Pb2TiMoO6 (Fm-3m)
functional: SevenNet-l3i5 (machine-learned potential)
remark: without LO-TO splitting
highest-frequency Γ mode without LO–TO splitting: 717 1/cm

PtPdSe3S (P21), +3% uniaxial strain along [010], other dimensions held
functional: rev-vdW-DF2
mean nearest-neighbour distance: 2.386 Å
smallest first-neighbour distance of palladium: 2.441 Å
distance from Pd to its farthest first-shell neighbor: 2.482 Å